PBEsol ΔSCF on r²SCAN+rVV10 geometries run on α-cristobalite SiO2(101) slab with single (Q3) silanols at a coverage of 4.9 nm⁻², O atom (in Br2HHfO; bonded to H and Hf; donating an H bond to O) of the adsorbed product of the step O-HfBr3* + H2O → O-HfBr2(OH)* + HBr (earlier: HfBr4 binds at O-H and loses Br as HBr), 0.61 nm⁻² coverage (remark: its lab check passed, but had no case like this; the product may have lower forms) finished: core-level O 1s binding energy (from the vacuum level of the adsorbate-free surface, calibrated to one measured line) = 536.95 eV, core-level O 1s binding-energy shift (relative to the substrate's own line) = -0.99 eV
HSE06 ΔSCF on r²SCAN+rVV10 geometries run on clean α-Al2O3(0001), O atom (bonded to C, and to Al of the surface) of intact adsorbed CF3COOH, 0.73 nm⁻² coverage (remark: its lab check passed, but had no case like this; at best metastable, as a reacted form is lower; a bond of the surface opens) finished: core-level O 1s binding energy (from the vacuum level of the adsorbate-free surface, calibrated to one measured line) = 536.52 eV, core-level O 1s binding-energy shift (relative to the substrate's own line) = 1.28 eV